According to ωB97X-D3(BJ), gaseous Hf(MeCp)2(OMe) (name: methoxobis(methylcyclopentadienyl)hafnium) has a highest Hirshfeld spin population on one methylcyclopentadienyl ligand of 0.14 and a sum of Hirshfeld atomic spin populations over the methoxo ligand of 0.01.